compound  symmetry  functional  average κL (PBEsol, 300 K) [W/mK]
HgZr(AsO4)2  C2/m, no. 12  Boltzmann equation in PBEsol  2.03
Sr2CoTaO6  Fm-3m, no. 225  Boltzmann equation in PBEsol  5.55